First-principles data

In the lab, Mn3B4 (Immm) shows an ordered moment of 0.44 μB (powder, for Mn, Mn at 4(g) site, neutron diffraction). When the manganese boride Mn3B4 in Immm is calculated with r2SCAN, the electronic density of states near the Fermi level (within about 0.2 eV) is 0.320 states/eV per atom, the spin polarization near E_F is -2.05 % and the maximum spin magnetic moment on a single atom is 2.404 Bohr magnetons. We ran HSE06 on the tin iron aluminum oxide Sn4FeAl2O in P-3m1 and found that its electronic density of states near the Fermi level (within about 0.2 eV) is 0.351 states/eV per atom, its spin polarization near E_F is -6.95 % and its maximum spin magnetic moment on a single atom is 2.755 Bohr magnetons. We ran LDA on LuCo intermetallic in R-3m and found that its electronic density of states near the Fermi level (within about 0.2 eV) is 1.128 states/eV per atom, its average Fermi velocity is 3.409 10⁵ m/s, its spin polarization near E_F is -27.50 % and its maximum spin magnetic moment on a single atom is 0.673 Bohr magnetons. We ran GFN1-xTB (tight binding) on GeSiC in Ima2 and found that its electronic density of states near the Fermi level (within about 0.2 eV) is 0.409 states/eV per atom. We ran revTPSS on Rh4CuAl3 intermetallic in Pmmm and found that its electronic density of states near the Fermi level (within about 0.2 eV) is 0.422 states/eV per atom. When CsCl-type RuGa (+1.5% biaxial strain in the (001) plane, other dimensions held) is calculated with HSEsol, the electronic density of states near the Fermi level (within about 0.2 eV) is 0.548 states/eV per atom and the average Fermi velocity is 8.197 10⁵ m/s. We ran vdW-DF-C09 on the calcium palladium phosphide CaPdP in P6_3/mmc (+1% biaxial strain in the (10-10) plane) and found that its electronic density of states near the Fermi level (within about 0.2 eV) is 0.609 states/eV per atom. When MnCr3Co intermetallic in I4mm is calculated with r2SCAN (remark: doubtful), the electronic density of states near the Fermi level (within about 0.2 eV) is 0.689 states/eV per atom, the spin polarization near E_F is -14.42 % and the maximum spin magnetic moment on a single atom is 3.389 Bohr magnetons.